Task: estimate the DFT (PBEsol) result for ordered Cd₀.₂₅Zn₀.₇₅S₀.₅Se₀.₅ (No. 38).
Answer: average electron effective mass 0.11 m0

Q: What does DFT (PBEsol) give for Cu3Au-type NbIr₃ (+2% uniaxial strain along [111]) (remark: without LO-TO splitting)?
A: The top zone-centre optical mode is 179 1/cm.

Q: What does HSE06+BSE give for Zn2Hf2SO5 (P1)?
A: The n_BSE(589 nm) is 2.315.

Q: What does PET-OMat-S (machine-learned potential) give for ordered HfSi₀.₇₅Ge₀.₂₅ (No. 6)?
A: The polycrystalline transverse sound velocity is 2.835 km s⁻¹ and the Debye temperature (elastic) is 361.3 K.

Q: What does r2SCAN meta-GGA give for In₄NAs₃ (No. 156) (at 6 GPa)?
A: The atomic volume is 23.2 Å3/atom.

Q: What does r2SCAN meta-GGA give for Sc₃SbTe₂ (No. 71) (remark: without LO-TO splitting)?
A: The top zone-centre optical mode is 221 1/cm.

Task: estimate the r2SCAN meta-GGA result for Cu3Au-type Pt₃In (remark: without LO-TO splitting).
Answer: top zone-centre optical mode 182 1/cm

Task: estimate the DFT (PBEsol) result for ordered Hf₀.₇₅Ti₀.₂₅N (No. 139).
Answer: ΔHf -1.87 eV/atom

Task: estimate the PET-OMAD-S (machine-learned potential) result for CoNi₂Al₃ (No. 123).
Answer: Hill-averaged shear modulus GH 72.90 GPa, VRH Young's modulus 190.4 GPa, elastic tensor component C11 231.7 GPa, elastic tensor component C12 120.7 GPa, elastic tensor component C13 147.0 GPa and elastic tensor component C33 183.7 GPa

Task: estimate the M06-2X result for AgLi₂PS₄ (No. 121) (+6.75% shear strain between [100] and [001]).
Answer: computed minimum direct energy gap 6.173 eV

Q: What does r2SCAN+rVV10 give for Sc₂GeSb₂Te₇ (No. 164)?
A: The average electron effective mass is 0.85 m0.

Q: What does DFT (PBEsol) give for hexagonal lanthanum(III) oxide (No. 164) (+2.4% shear strain between [0001] and [11-20])?
A: The softest optical mode frequency at q = 0 (negative if unstable) is 103.7 1/cm, the direction-averaged lattice contribution to the thermal conductivity at room temperature is 3.645 W m⁻¹ K⁻¹, the κL perpendicular to c at room temperature is 3.765 W m⁻¹ K⁻¹, the κph ∥ c at room temperature is 3.405 W m⁻¹ K⁻¹ and the mean phonon thermal conductivity κph at room temperature, excluding phonon-isotope scattering is 3.646 W m⁻¹ K⁻¹.